| formula | theory | remark | migration barrier of the Cl interstitial or interstitialcy (along [1-10]) [eV] |
|---|---|---|---|
| Cl diffusion in the Σ9 symmetric tilt grain boundary of fcc Cu with (221) boundary plane and [1-10] tilt axis | DFT (PBEsol) | the same calculation in r2SCAN missed its lab check; may depend on the cell's width | 0.41 |